Calculated properties

CuNbSi [I4/mmm] / r²SCAN / Re(ε) at 633 nm: 4.2 / Im(ε) at 633 nm: 21
AgAuZn$_{4}$ [C2/m] / r²SCAN / C46: -3.7 GPa
tetrachlorostannane [P2$_{1}$/c] / r2SCAN+rVV10 / calculated minimum direct band gap: 3.75 eV / calculated E$_{g}$ (with SOC): 3.73 eV
Hf$_{2}$MgSc$_{2}$ [P-3m1] / r²SCAN / formation enthalpy: 0.01 eV/atom